compound	system	theory	remark	log10 of the uptake rate on TiN(100) over that on SiO$_2$ at 250 °C	log10 of the uptake rate on TiN(100) over that on SiO$_2$ at 400 °C	log10 of the uptake rate on TiN(100) over that on SiO$_2$ at 550 °C
bare TiN(100) surface versus an amorphous SiO$_2$ surface with 4.1 OH per nm²	initial uptake of MoCl5 after the inhibitor trimethoxy(phenyl)silane (100 Pa; a layer with a one-molecule gap in each cell wherever it stays), precursor at 10 Pa	transition-state theory on rev-vdW-DF2//r2SCAN+rVV10 (no better than guessing on published processes)	this method missed its lab check on sticking probabilities; first steps on ideal surfaces, not a film's selectivity; one patch of a glass that a learned potential made; the slab has a lower form; this approach missed its lab check on selectivity	2.0	2.5	2.8